crystal & case & functional & tungsten-fluorine distance in the transition-state geometry, for the bond that forms [Å] & r(W-F) at the TS, bond broken [Å] & lower bound on the magnitude of the transition-state imaginary frequency [cm-1] \\
\hline
W(110) at a terrace loading of 3.5 F/nm² & etch step *WO2 + *F → WO2F(g) (the W is an adatom, and takes F from the terrace), 1.13 nm² surface cell & r²SCAN+rVV10 & 2.93 & 2.90 & 149 \\